At the SevenNet-l3i5 (machine-learned potential) level, ScTiZr<sub>6</sub>Cu<sub>4</sub> (space group #107) (+2.4% (001) biaxial strain) (remark: without LO-TO splitting) shows a top zone-centre optical mode of 205 1/cm.